Q: What does LDA give for Co4 Nb1 Pt1 (F$\bar{4}$3m) (+1.5% biaxial strain in the (001) plane)?
A: The volume is 11.8 A^3/atom.

Task: estimate the MACE-MPA-0 (machine-learned potential) result for Au1 Cu2 Ga1 Sc4 (R$\bar{3}$m).
Answer: volume 18.4 A^3/atom

Q: What does PET-MAD-S 1.6 (machine-learned potential) give for Ge1 Li1 Na1 O6 Te1 (R3) (+1% biaxial strain in the (0001) plane)?
A: The volume is 11.8 A^3/atom.

Task: estimate the PBEsol result for Ag2 Bi1 K3 Na1 Sb1 (Imm2).
Answer: volume 32.1 A^3/atom